Compound & Case & Functional & Remark & E$_{seg}$ vs. substitutional solute in bulk RuAl (E$_{seg}$ < 0: segregation favored) [eV] \\
\hline
substitutional S on the Ru site at the Σ3 (112)[1$\bar{1}$0] symmetric tilt grain boundary of CsCl-type RuAl & Ru-site substitution at the loosest site, GB area per solute 0.87 nm² & DFT-r2SCAN & not checked against measurements; the host has moments that may be an artifact & -0.57 \\